Simulation summary

Calculations on TaNiSe3 (P2_1/m) with r²SCAN+rVV10 yield a Ta quadrupolar coupling magnitude of 1265 MHz and a highest NQR transition frequency for Ta of 266 MHz.